First-principles data

Calculations on the recoil ejection of Cl from the surface of reconstructed bare monoclinic HfO2(001) with O then replaced by 2 Cl at 0.9 per nm² (kick along the outward normal to the Cl atom, which has 1 Cl-Hf bond to the surface and is outermost, 1.06 nm² cell at 0 K, one trajectory after a recoil of 6.837 eV) with r2SCAN molecular dynamics (remark: the fragment may still share charge with the slab where its flight was stopped) yield an outward normal displacement of Cl at t = 82.98 fs of 3.50 Å.